Simulation summary

Task: estimate the rev-vdW-DF2 result for the band of the bend of OH bonded to Si (one mode per cell) at the reacting site after the step O-H* + O-SiMe2(NMe2)* → (O)2SiMe2* + HNMe2 (earlier: SiMe2(NMe2)2 binds at O-H and loses NMe2 as HNMe2) on amorphous SiO2 with 4.1 OH per nm² (1.5 nm² cell) (remark: not checked against measurements; one small patch, and a learned potential made the glass; the product may have lower forms).
Answer: infrared intensity (per cell, field normal to the surface) 46 km/mol